Computed values

NaScSe2O6 [No. 62] by HSE06, on the structure from r2SCAN, of the electrons alone, at long wavelengths -> optical birefringence from the HSE06 hybrid functional 0.111, refractive index n (HSE06) 1.761